First-principles data

BaCuSi [P63/mmc]
functional: isotropic Eliashberg theory in PBEsol
superconducting Tc within the isotropic approximation to Eliashberg theory: 0.9 K